Simulation summary

Q: What does LDA give for Ge5C (I-4m2, tetragonal)?
A: The near-Fermi-level density of states (DOS, window half-width ≈ 0.2 eV) is 0.087 states/eV per atom.

Q: What does GGA-PBEsol give for Ti3ReNi2 (P4/mmm) (+3% uniaxial strain along [100], other dimensions held)?
A: The near-Fermi-level density of states (DOS, window half-width ≈ 0.2 eV) is 1.100 states/eV per atom, the energy difference ΔE with respect to the unstrained lattice is 10.86 meV atom⁻¹ and the uniaxial stress σ (positive in tension) is 8.026 GPa.

Task: estimate the r²SCAN+rVV10+SOC result for TiVGe2Si2 (C2) (on the lattice of TiNbGe2Si2).
Answer: near-Fermi-level density of states (DOS, window half-width ≈ 0.2 eV) 0.389 states/eV per atom

Task: estimate the r²SCAN+SOC result for WCu3 (P63/mmc).
Answer: near-Fermi-level density of states (DOS, window half-width ≈ 0.2 eV) 0.639 states/eV per atom

Q: What does HSE06 give for Ti2AgAl3 (Cmmm)?
A: The near-Fermi-level density of states (DOS, window half-width ≈ 0.2 eV) is 0.268 states/eV per atom, the GH is 71.23 GPa, the VRH-averaged elastic modulus E is 177.6 GPa, the polycrystalline Poisson's ratio ν (Hill average) is 0.246, the longitudinal wave velocity of the polycrystalline aggregate is 6.568 km s⁻¹ and the polycrystalline transverse sound velocity is 3.811 km s⁻¹.

Q: What does r²SCAN give for Cd2PbSSeTe (I4mm, tetragonal)?
A: The near-Fermi-level density of states (DOS, window half-width ≈ 0.2 eV) is 0.185 states/eV per atom.

Task: estimate the GGA-PBEsol result for intermetallic CaLaAgCu (F-43m, cubic).
Answer: near-Fermi-level density of states (DOS, window half-width ≈ 0.2 eV) 0.731 states/eV per atom, mean carrier speed at the Fermi energy 4.270 10⁵ m/s, GH 22.77 GPa, VRH-averaged elastic modulus E 59.82 GPa, elastic stiffness constant C11 78.74 GPa and elastic stiffness constant C12 40.84 GPa

Task: estimate the HSE06 result for YbPdAg4 (F-43m) (remark: doubtful).
Answer: near-Fermi-level density of states (DOS, window half-width ≈ 0.2 eV) 0.222 states/eV per atom

Q: What does LDA+SOC give for intermetallic Mg2AuAg (Fm-3m, cubic)?
A: The near-Fermi-level density of states (DOS, window half-width ≈ 0.2 eV) is 0.266 states/eV per atom and the mean carrier speed at the Fermi energy is 12.38 10⁵ m/s.

Q: What does HISS+SOC give for intermetallic ReRh3 (P63/mmc, hexagonal)?
A: The near-Fermi-level density of states (DOS, window half-width ≈ 0.2 eV) is 0.775 states/eV per atom.

Q: What does r²SCAN give for intermetallic AuZn2Al6 (P-62m, hexagonal) (on the lattice of NiZn2Al6)?
A: The near-Fermi-level density of states (DOS, window half-width ≈ 0.2 eV) is 0.238 states/eV per atom.

Task: estimate the GGA-PBEsol result for Mo4ZnSiC2 (P-6m2) (on the lattice of Mo4ZnGaC2) (remark: doubtful: the average over energy may be far from the value at the Fermi level itself, and can even change the other way).
Answer: near-Fermi-level density of states (DOS, window half-width ≈ 0.2 eV) 0.487 states/eV per atom

Q: What does N12 give for titanium aluminum silicide (Ti2AlSi) (P4/mmm, tetragonal)?
A: The near-Fermi-level density of states (DOS, window half-width ≈ 0.2 eV) is 0.632 states/eV per atom, the mean carrier speed at the Fermi energy is 4.804 10⁵ m/s, the GH is 91.61 GPa, the VRH-averaged elastic modulus E is 223.3 GPa, the elastic stiffness constant C11 is 201.5 GPa and the elastic stiffness constant C12 is 103.3 GPa.

Q: What does optB88-vdW give for intermetallic Ni5Al3 (Cmmm, orthorhombic) (+1% biaxial strain in the (010) plane)?
A: The near-Fermi-level density of states (DOS, window half-width ≈ 0.2 eV) is 0.492 states/eV per atom, the energy difference ΔE with respect to the unstrained lattice is 1.591 meV atom⁻¹ and the mean in-plane stress σ∥ (positive = tensile) is 2.125 GPa.

Q: What does HSE06 give for intermetallic AgIr7 (P4/mmm, tetragonal)?
A: The near-Fermi-level density of states (DOS, window half-width ≈ 0.2 eV) is 0.683 states/eV per atom.

Q: What does HSE06 give for SbRh3 (Pm-3m, cubic) (+1.2% biaxial strain in the (001) plane)?
A: The near-Fermi-level density of states (DOS, window half-width ≈ 0.2 eV) is 0.255 states/eV per atom, the mean carrier speed at the Fermi energy is 4.973 10⁵ m/s, the energy difference ΔE with respect to the unstrained lattice is 5.158 meV atom⁻¹ and the mean in-plane stress σ∥ (positive = tensile) is 4.512 GPa.